Crystal; Space group; Method; Remark; Excess enthalpy over a mechanical mixture of I4̄m2 Hf₂SnSiO₈ and I4̄m2 Ti₂SnSiO₈ [meV atom⁻¹]
SnTiHfSiO₈; #119; PBE+U+D3(BJ)-ATM; doubtful: the cell and its end members may not have kept one structure; -18.17